Calculated properties

| Compound | Space group | System | Functional | Remark | Result |
|---|---|---|---|---|---|
| Ta3N5 | Cmcm | interstitial As | DFT-HSE06 | a lower state may be missing; a further charge may be stable; this method missed its lab check | highest stable charge 3 e; lowest stable charge -1 e |
| RhH(PF₃)₃* dissociation into RhH(PF₃)₂* and PF₃* on the Al/Rh-terminated RhAl(110) surface | - | - | r²SCAN+rVV10//rev-vdW-DF2 | this method puts whole depositions too far uphill | reaction energy (each species adsorbed separately) -0.75 eV |
| β-Si₃N₄(0001) surface with 6.0 NH₂/nm² and 6.0 NH/nm² | - | reaction N-H* + N-HfCl3* → (N)2HfCl2* + HCl (later ligand exchange; following N-H* + HfCl4 → N-HfCl3* + HCl; the grafted Hf is bonded to one N and three NH2 of the surface), periodic surface cell, 1.50 nm² | transition-state theory on HSE06-D3(BJ)//r²SCAN+rVV10 | r2SCAN+rVV10 missed its lab check on barriers; the products lie above the transition state | log10 of the rate constant of crossing the barrier in s⁻¹ (100 °C) -1.1; log10 of the rate constant of crossing the barrier in s⁻¹ (200 °C) 2.1; log10 of the rate constant of crossing the barrier in s⁻¹ (300 °C) 4.2; log10 of the rate constant of crossing the barrier in s⁻¹ (400 °C) 5.7 |
| elementary step *Ir(hfac)(CO) → *Ir(CO) + *hfac over Ir(111) | - | hfac: hexafluoroacetylacetonate | RPBE//rev-vdW-DF2 | DFT didn't follow the whole path | activation barrier from the adsorbed reactant 0.74 eV |